Q: What does AM05 give for SrSn2O3 (space group Cmcm) (remark: doubtful: it includes the strain energy of another functional's geometry)?
A: The E_form is -1.81 eV per atom.